The ligand transfer Cl* + Zn(C2H5)2 → C2H5* + ZnCl(C2H5), which hands C2H5 to a top Pd atom (originally bonded to 4 Cl) on α-PdCl₂ (110) (1.55 nm² cell) was studied in rev-vdW-DF2//r2SCAN+rVV10 (remark: not checked against measurements), where its reactant adsorption energy before reaction (negative means binding) equals -0.57 eV, its overall reaction energy, separated reactants to separated products equals -0.24 eV, its energy of the adsorbed products relative to the separated reactants, before desorption equals -0.97 eV and its reaction energy of the product desorption step equals 0.73 eV. Within r²SCAN, a N_O-Va_Ga pair in β-gallium oxide (on the Ga site with 4 O neighbours at a mean 1.84 Å and the O site with 3 Ga neighbours at a mean 1.87 Å, net spin 1 μB at charge -1 and 0 μB at charge -2, in a metastable form at charge -1) (remark: one charge is never the lowest (negative U); this method missed its lab check) is found to have a (-/2-) charge transition level above the VBM of 1.36 eV and a (-/2-) charge transition level below the CBM of 1.67 eV.